Calculated properties

When an O atom (neighbours Zn at 2.04 Å (which has 4 O), In at 2.17 Å (5 O), In at 2.22 Å (5 O), In at 2.30 Å (4 O); 2.48 Å from the defect) at an O vacancy (charge +1; the missing O was bonded to 3 In; nearest metals In at 2.1 Å, In at 2.3 Å, In at 2.4 Å, Ga at 3.6 Å and Zn at 3.7 Å) in underdense amorphous InGaZnO4 of density 5.53 g/cm³ is calculated with HSE06 on r2SCAN geometries (remark: a learned potential made the glass; this form is never the stable one in HSE06), the net s spin on the atom (in its PAW sphere) is 0.012 electrons and the net p spin on the atom (in its PAW sphere) is 0.061 electrons.